Calculated properties

Task: estimate the HSE06 hybrid DFT result for a (11-20) slab of potassium zirconium telluride KZrTe2 (about 8 Å thick (on the ordered crystal's own axes), with Na for the outermost K).
Answer: computed band-gap energy 0.00 eV

Q: What does HSE06 hybrid DFT give for the (010) surface of K2Li2HfSe4 (C2/m) (6.0 Å film)?
A: The computed band-gap energy is 1.46 eV.

Task: estimate the BLYP+D3 result for AlPS4 (C2/m).
Answer: computed band-gap energy 2.13 eV

Q: What does DFT (PBEsol) give for the Y-Ni-Sn compound Y3NiSn5 (No. 189)?
A: The computed band-gap energy is 0.00 eV.

Q: What does HSE12 give for the (10-10) surface of lanthanum copper germanide LaCu3Ge2 (No. 194) (7.1 Å film)?
A: The computed band-gap energy is 0.00 eV.

Task: estimate the HSE06 hybrid DFT result for the Co-Ni-Pt-Cu compound Co2NiPtCu6 (No. 6) (remark: doubtful: the cell isn't fully relaxed).
Answer: computed band-gap energy 0.00 eV

Q: What does SG4 give for the Ba-Ir-Ga compound BaIrGa2 (No. 194)?
A: The computed band-gap energy is 0.00 eV.

Q: What does vdW-DF3-opt1 give for the Ti-Zn-Al compound Ti2ZnAl3 (No. 10)?
A: The computed band-gap energy is 0.00 eV.